Simulation summary

Al1 As1 Ga2 N2 (No. 156), Al-site Cd, 1 in 4 by GGA-PBEsol => cell parameter a 3.391 angstrom, c 8.777 angstrom, mean distance between the dopant and its 4 nearest neighbours 2.248 angstrom, relative change in volume per atom 3.140 %